Computed values

1. rhombohedral MgTe (magnesium telluride) (R-3m), +1% biaxial strain in the (0001) plane, other dimensions held: r²SCAN+D3(BJ) mean distance to the closest neighbouring atom 2.797 Å, smallest first-neighbour distance of magnesium 2.797 Å, longest Mg bond length in the first coordination shell 2.879 Å
2. rhombohedral CoAu3 (R-3m): EAM (force field) lowest zone-center optical phonon frequency (negative if imaginary) 40.50 cm-1
3. monoclinic ordered Mg0.75Zn0.25Se0.25Te0.75 (Pm): BEEF-vdW CBM effective mass 0.16 m₀
4. monoclinic ordered PbSnSe0.5S0.5Te (Pm): r²SCAN (remark: doubtful) CBM effective mass 0.22 m₀
5. rhombohedral ordered AlTe0.25Se0.25S0.5 (R3m): PET-MAD-S 1.6+D3(BJ) (machine-learned potential) elastic stiffness constant C44 8.58 GPa, Poisson's ratio (Voigt–Reuss–Hill average) 0.240
6. Co2Ni3Ag (P4/mmm), +1.5% biaxial strain in the (001) plane, other dimensions held: r²SCAN mean distance to the closest neighbouring atom 2.471 Å, smallest first-neighbour distance of nickel 2.429 Å, longest Ni bond length in the first coordination shell 2.775 Å
7. rhombohedral Li4NI (R-3m): LAK (remark: doubtful) harmonic average of the effective mass of holes over crystal directions 1.049 m₀
8. hexagonal GeSe2 (germanium diselenide) (P63mc), -4.5% biaxial strain in the (0001) plane, other dimensions held: HSE calculated energy gap 0.00 eV; vs lab value: unstrained GeSe2 (amorphous): optical gap 2.25 eV
9. tetragonal Nb3Mn2Pd (P4/mmm): vdW-DF-C09 formation enthalpy -0.15 eV atom⁻¹
10. orthorhombic Cu2O3 (copper(III) oxide) (Fdd2), on the lattice of Ag2O3: AK13 calculated smallest direct gap 0.267 eV
11. cubic AgSnSb (F-43m): r²SCAN (remark: without LO-TO splitting) highest optical phonon frequency at Γ 104 cm-1
12. hexagonal PtPd (P-6m2): r²SCAN basal-plane ρλ 4.037 10⁻¹⁶ Ω m², ρ × λ parallel to the c axis 11.00 10⁻¹⁶ Ω m², E − E(CuPt-type) 49.79 meV atom⁻¹
13. CsRb2SbF6 (R3): GGA-PBEsol ΘD (elastic) 159.4 K
14. TlInBi2S4 (R-3m), 1 + 1 superlattice: r²SCAN+rVV10+SOC cell volume per atom 25.5 Å3/atom
15. cubic Pd7Cd (Fm-3m): r²SCAN+D3(BJ) density of states within about 0.2 eV of the Fermi energy 1.330 states/eV per atom
16. monoclinic SrNa2SiSSe3 (Cm): GGA-PBEsol (remark: without LO-TO splitting) highest optical phonon frequency at Γ 487 cm-1
17. cubic CoPd3Si8 (Pm-3m): r²SCAN density of states within about 0.4 eV of the Fermi energy 0.220 states/eV per atom
18. hexagonal TlCoCl3 (thallium cobalt trichloride) (P63/mmc), -2.4% biaxial strain in the (10-10) plane: r²SCAN (remark: doubtful: the cells may be in different spin or electronic states, so their differences needn't come from the stated change) lowest zone-center optical phonon frequency (negative if imaginary) -289.8 cm-1
19. tetragonal MnAlGe (manganese aluminum germanide) (I4mm), on the lattice of MnAlSi: HISS lowest zone-center optical phonon frequency (negative if imaginary) 261.7 cm-1
20. tetragonal Hf4CoSi (I422): HSE (remark: doubtful: it includes the strain energy of another functional's geometry) formation enthalpy -0.34 eV atom⁻¹
21. Tl3NbO4 (Imm2), at 2 GPa: r²SCAN cell parameter a 6.093 Å, b-axis lattice constant 8.260 Å, cell parameter along the c axis 6.344 Å, ρ 8.010 g/cm^3, mean distance to the closest neighbouring atom 2.066 Å, smallest first-neighbour distance of thallium 2.418 Å
22. tetragonal Ta2PdSb3 (P-4m2), on the lattice of Zr2PdSb3: GGA-PBEsol (remark: without LO-TO splitting) highest optical phonon frequency at Γ 166 cm-1
23. rhombohedral Y6WO12 (R-3), +2.4% uniaxial strain along [0001]: rMGGAC calculated energy gap 3.83 eV
24. tetragonal ordered Cs0.25Rb0.5K0.25H (P4/mmm), -1.5% biaxial strain in the (001) plane: N12 lowest zone-center optical phonon frequency (negative if imaginary) 35.33 cm-1